First-principles data

Q: What does r2SCAN meta-GGA give for NdFe2P2 (I4/mmm)?
A: The bulk modulus B0 is 96 GPa.

Task: estimate the r2SCAN meta-GGA result for La2Co2AlC (Immm).
Answer: bulk modulus B0 87 GPa

Task: estimate the r2SCAN meta-GGA result for SrPtIn (Pnma).
Answer: bulk modulus B0 70 GPa

Q: What does r2SCAN meta-GGA give for MgZnPtO4 (Imma)?
A: The bulk modulus B0 is 162 GPa.

Task: estimate the r2SCAN meta-GGA result for cubic perovskite SnSrO3.
Answer: bulk modulus B0 167 GPa

Q: What does r2SCAN meta-GGA give for Li2PtGa (F-43m)?
A: The bulk modulus B0 is 92 GPa.

Task: estimate the r2SCAN+U result for Cr2O7P (No. 4).
Answer: bulk modulus B0 51 GPa

Task: estimate the r2SCAN meta-GGA result for GaAgIr2 (No. 123).
Answer: bulk modulus B0 205 GPa

Q: What does r2SCAN+U give for Y3CoO6 (Cmc21)?
A: The bulk modulus B0 is 142 GPa.

Q: What does r2SCAN meta-GGA give for Al3CoEr (No. 62)?
A: The bulk modulus B0 is 104 GPa.

Q: What does r2SCAN+rVV10 give for monoclinic double perovskite NbScSr2O6?
A: The bulk modulus B0 is 166 GPa.

Q: What does r2SCAN+rVV10 give for SnSc2Te4 (No. 12)?
A: The bulk modulus B0 is 36 GPa.

Task: estimate the r2SCAN+rVV10 result for MnAs2Se4 (No. 12).
Answer: bulk modulus B0 29 GPa

Q: What does r2SCAN meta-GGA give for Cr2InKO8 (No. 148)?
A: The bulk modulus B0 is 25 GPa.

Q: What does r2SCAN meta-GGA give for VAlO4 (No. 2)?
A: The bulk modulus B0 is 122 GPa.

Task: estimate the r2SCAN meta-GGA result for Ru2CoS4 (No. 160).
Answer: bulk modulus B0 112 GPa

Task: estimate the r2SCAN meta-GGA result for InZnPS (No. 160).
Answer: bulk modulus B0 69 GPa

Q: What does r2SCAN meta-GGA give for Ta4TiSr3O15 (No. 7)?
A: The bulk modulus B0 is 149 GPa.

Q: What does r2SCAN+rVV10 give for ordered InSb0.5P0.5 (No. 115)?
A: The bulk modulus B0 is 56 GPa.

Q: What does GGA-PBEsol give for CrMgB4 (No. 55)?
A: The bulk modulus B0 is 194 GPa.

Task: estimate the r2SCAN meta-GGA result for Hf4TaN4 (I4/m).
Answer: bulk modulus B0 263 GPa

Q: What does r2SCAN+rVV10 give for Ga2Cu2Se3S (No. 5)?
A: The bulk modulus B0 is 77 GPa.

Task: estimate the r2SCAN+rVV10 result for CuRbBr2 (No. 15).
Answer: bulk modulus B0 20 GPa

Q: What does r2SCAN+rVV10 give for Sr2LiGe3 (No. 69)?
A: The bulk modulus B0 is 46 GPa.